Simulation summary

compound & space group & case & functional & calculated bandgap [eV] \\
\hline
Ag2CdSiSe2Te2 & Fmm2 & - & HSE06 & 0.96 \\
LiSrSb & P4/nmm & - & r2SCAN & 1.06 \\
Al2HfN2 & C2/m & - & optB86b-vdW & 0.00 \\
2H-CuAlO$_2$ & - & - & DD-RSH-CAM & 4.31 \\
K$_3$AgTe & P6$_3$/m & - & HSE06 & 0.00 \\
KRbLi$_2$S$_2$ & P4mm & - & DD-RSH-CAM & 4.90 \\
CaV$_2$O$_6$ & C2/m & -3% biaxial strain in the (001) plane & r²SCAN+D3(BJ)-ATM & 3.29 \\
LaCu$_2$Zn$_2$ & I4/mmm & +2% biaxial strain in the (110) plane & r²SCAN+D3(BJ) & 0.00 \\